compound	space group	system	theory	remark	result
rhombohedral nickel(II) telluride (NiTe)	#160	(11-20) facet, thickness t = 5.2 Å	r2SCAN+rVV10+SOC	doubtful: it includes the strain energy of another functional's geometry	specific surface energy 0.74 J/m2
Mg2VBr6	C2/m	sheet, 1 layer	HSE06+D3(BJ)	-	net magnetization 0.33 Bohr magnetons per atom
HfZrAu2	P4mm	neutral Au vacancy (next to 8 Au, 2 Hf and 4 Zr), 32-atom cell, from the pure elements	PET-OMat-S (machine-learned potential)	-	formation energy E_f 1.79 eV
rhombohedral Ti2NAs	#160	-	GGA-PBEsol	without LO-TO splitting	highest optical phonon frequency at Γ 555 cm⁻¹